Pb₅SSe₂Te₂ (space group R3m, no. 160) by optB88-vdW (remark: doubtful) → direction-averaged hole mass m_h (harmonic mean) 0.143 mₑ
NbTaK₂O₆ (space group R3m, no. 160), under biaxial strain of -0.75% in the (0001) plane by r2SCAN (remark: doubtful) → direction-averaged hole mass m_h (harmonic mean) 1.434 mₑ
SnGeSSe (space group R3m, no. 160) by rSCAN (remark: doubtful) → direction-averaged hole mass m_h (harmonic mean) 0.328 mₑ
GeBi2Sb2Te7 (space group P3m1) by rev-vdW-DF2 (remark: doubtful: the gap is so narrow that the bands may be inverted) → direction-averaged hole mass m_h (harmonic mean) 0.057 mₑ
Al₂GaYN₄ (space group P-42m, no. 111), +1% strain applied along the [001] axis by WC → direction-averaged hole mass m_h (harmonic mean) 1.487 mₑ
α-B by PBE → direction-averaged hole mass m_h (harmonic mean) 0.282 mₑ [experiment: B (β-rhombohedral, R-3m): hole mass 1.8 m_e]
β-Ge₃N₄ (space group P6₃/m, no. 176), uniaxial strain ∥ [1-100]: +2.25%, transverse dimensions constant by PBEsol (remark: doubtful) → direction-averaged hole mass m_h (harmonic mean) 4.287 mₑ
ScAuO₂ (space group P6₃/mmc, no. 194), under biaxial strain of +3% in the (0001) plane by PBEsol → direction-averaged hole mass m_h (harmonic mean) 0.702 mₑ, strain energy E_s 14.80 meV per atom, average in-plane normal stress (+ tensile, − compressive) 5.747 GPa
Zr₂PbBaO₆ (space group I4mm, no. 107), under biaxial strain of +1.6% in the (001) plane, other dimensions fixed by PBEsol (remark: doubtful) → direction-averaged hole mass m_h (harmonic mean) 1.516 mₑ
Fe₃InO₆ (space group R3, no. 146) by LDA → direction-averaged hole mass m_h (harmonic mean) 1.656 mₑ, highest spin moment of any atom 3.759 Bohr magnetons
cubic CsGeCl3 (space group Pm-3m) by PBEsol → direction-averaged hole mass m_h (harmonic mean) 0.061 mₑ, arithmetic mean of the Voigt and Reuss shear moduli 16.76 GPa, E_VRH 42.69 GPa, elastic modulus C11 67.18 GPa, elastic modulus C12 13.60 GPa
BiNbLi₂O₆ (space group R3, no. 146) by PBE → direction-averaged hole mass m_h (harmonic mean) 2.126 mₑ
Al₂BiLaO₆ (space group Imm2, no. 44) by PBE (remark: doubtful) → direction-averaged hole mass m_h (harmonic mean) 1.652 mₑ
Zn₂HgCdS₄ (space group P3m1, no. 156) by PBEsol → direction-averaged hole mass m_h (harmonic mean) 0.255 mₑ
AlB₃N₄ (space group Imm2, no. 44), pressurized to 1.5 GPa by GFN1-xTB (tight binding) (remark: doubtful) → direction-averaged hole mass m_h (harmonic mean) 1.340 mₑ
CaB2PtO6 (space group R-3), +1.5% biaxial strain in the (10-10) plane by SCAN (remark: doubtful) → direction-averaged hole mass m_h (harmonic mean) 2.183 mₑ